CuSn2GaO4 (C2/m) by HSE06 => shortest distance from Ga to its first shell of neighbours 1.920 Å, longest distance from Ga to its first shell of neighbours 2.088 Å
ordered In0.25Ga0.75As0.25Sb0.75 (Cm) by r²SCAN => shortest distance from Ga to its first shell of neighbours 2.672 Å, longest distance from Ga to its first shell of neighbours 2.965 Å
ordered LaAl0.25Ga0.75 (Cm) by r²SCAN => shortest distance from Ga to its first shell of neighbours 2.618 Å, longest distance from Ga to its first shell of neighbours 2.637 Å
HgGa2S2Se2 (C2), at 1 GPa by r²SCAN (remark: doubtful: two programs disagree under PBEsol) => shortest distance from Ga to its first shell of neighbours 2.283 Å